PET-OMat-S (machine-learned potential) gives Te substituting for Sb in Sc2AsSb in P63/mmc (1 in 8) a ΔE_sub of -0.94 eV.
r²SCAN+D3(BJ) gives Sn substituting for As (Sn(As)) in AsP3 in #8 (on 1 of 12 sublattice sites) a ΔE_sub of 0.26 eV.
r²SCAN+rVV10 gives Ni substituting for Pt (Ni(Pt)) in MoPt4 in #12 (on 1 of 24 sublattice sites) a ΔE_sub of 0.22 eV.
r²SCAN gives S substituting for Se (S(Se)) in famatinite-type Cu3AsSe4 (on 1 of 16 sublattice sites) a ΔE_sub of -0.18 eV.
BEEF-vdW gives Pb substituting for Te (Pb(Te)) (site 3 of 3) in α-arsenic(III) telluride in #12 (on 1 of 18 sublattice sites) a ΔE_sub of 0.46 eV.
LDA predicts that Al substituting for Pb (next to 3 Se) in PbCdSeTe in P1 (1 in 9) (remark: doubtful: it includes the strain energy of another functional's geometry) has a ΔE_sub of 0.01 eV.
HSE06 predicts that Ga substituting for Sn in Ag6SnSb in P4/mmm (1 in 4) (remark: doubtful) has a ΔE_sub of 0.09 eV.
HSE06 gives Sn substituting for Ta (Sn(Ta)) (3-fold site) in Ba5Ta4O15 in #164 (on 1 of 4 sublattice sites) (remark: doubtful: it includes the strain energy of another functional's geometry) a ΔE_sub of 7.93 eV.
PBEsol gives W substituting for Mo in Mo2GaC MAX phase in P63/mmc (1 in 16) a ΔE_sub of 0.36 eV.
LDA gives Ru substituting for Ta in Ba2BiTaO6 in R-3 (1 in 4) (remark: doubtful: it includes the strain energy of another functional's geometry) a ΔE_sub of 7.56 eV.
LDA predicts that P substituting for Se (site 1 of 2) in Tl2Hg3Se4 in C2/c (1 in 16) (remark: doubtful: it includes the strain energy of another functional's geometry) has a ΔE_sub of 1.29 eV.
PET-MAD-S 1.6 (machine-learned potential) gives Ca substituting for La (Ca(La)) in La3TiBi5 in #193 (on 1 of 12 sublattice sites) a ΔE_sub of 0.76 eV.
SevenNet-l3i5 (machine-learned potential) gives Pt substituting for Pd (Pt(Pd)) (12-fold site) in Pd7SnP2 in #69 (on 1 of 21 sublattice sites) a ΔE_sub of 0.19 eV.
r²SCAN+rVV10+SOC predicts that Nb substituting for Zr (Nb(Zr)) (8-fold site) in Zr5Pt3 in #193 (on 1 of 20 sublattice sites) (remark: doubtful: it includes the strain energy of another functional's geometry) has a ΔE_sub of 0.23 eV.
r²SCAN gives Ga substituting for Ge (Ga(Ge)) (9-fold site) in Zr5Ge3 in #69 (on 1 of 12 sublattice sites) a ΔE_sub of 0.65 eV.
r²SCAN+SOC predicts that Be substituting for Al (Be(Al)) in MoAl12 in #204 (on 1 of 48 sublattice sites) (remark: doubtful) has a ΔE_sub of 0.89 eV.
MACE-MPA-0 (machine-learned potential) predicts that Lu substituting for Sc (Lu(Sc)) in C15 ScIr2 (on 1 of 8 sublattice sites) has a ΔE_sub of -0.29 eV.
HSE06 predicts that Sn substituting for Si (Sn(Si)) in BaAu3Si in #11 (on 1 of 6 sublattice sites) has a ΔE_sub of 0.09 eV.
r²SCAN gives C substituting for O (C(O)) in Ba4In2O in #11 (on 1 of 4 sublattice sites) a ΔE_sub of 7.42 eV.
MACE-MPA-0 (machine-learned potential) gives Sn substituting for Sb in Sc3Sb2Te in C2/m (1 in 10) a ΔE_sub of 0.76 eV.
MACE-MPA-0 (machine-learned potential) predicts that Au substituting for Cu (Au(Cu)) (site 2 of 4) in MnCu6Ga in #38 (on 1 of 24 sublattice sites) has a ΔE_sub of -0.08 eV.
PET-MAD-S 1.6 (machine-learned potential) predicts that Ca substituting for Cu (Ca(Cu)) in stannite-type Cu2CdGeTe4 (on 1 of 8 sublattice sites) has a ΔE_sub of -2.03 eV.
r²SCAN predicts that Zn substituting for Al (Zn(Al)) in TiMo5Al2 in #166 (on 1 of 8 sublattice sites) has a ΔE_sub of 1.03 eV.
PET-MAD-S 1.6 (machine-learned potential) gives N substituting for As (N(As)) (site 3 of 4) in Ga6Al2As7Sb in #25 (on 1 of 14 sublattice sites) a ΔE_sub of 1.02 eV.
MACE-MPA-0 (machine-learned potential) predicts that Sn substituting for As in PdAsO4 in I41md (1 in 6) has a ΔE_sub of -1.28 eV.
HSE06 gives In substituting for Si (In(Si)) in La3CuAl3Si2 in #157 (on 1 of 6 sublattice sites) a ΔE_sub of 0.64 eV.
PBEsol gives Ca substituting for Ga (Ca(Ga)) (site 2 of 2) in SrGa4O7 in #15 (on 1 of 8 sublattice sites) a ΔE_sub of 0.97 eV.
r²SCAN+D4 predicts that Bi substituting for S (Bi(S)) (site 2 of 4) in SrB2S4 in #9 (on 1 of 24 sublattice sites) has a ΔE_sub of 3.87 eV.
HSE06 predicts that Sb substituting for Se (Sb(Se)) (5-fold site) in La4MnOSe6 in #186 (on 1 of 12 sublattice sites) (remark: doubtful: it includes the strain energy of another functional's geometry) has a ΔE_sub of 2.93 eV.
PET-MAD-S 1.6 (machine-learned potential) gives Pb substituting for Ba (Pb(Ba)) (12-fold site) in BaHf2O5 in #12 (on 1 of 6 sublattice sites) a ΔE_sub of 4.56 eV.
LDA gives Pb substituting for Sn (Pb(Sn)) in Pd2AuSnSb in #156 (on 1 of 6 sublattice sites) (remark: doubtful: it includes the strain energy of another functional's geometry) a ΔE_sub of 0.69 eV.
PBEsol gives Ru substituting for Co (Ru(Co)) in FeCoNiGa in #119 (on 1 of 8 sublattice sites) a ΔE_sub of 0.28 eV.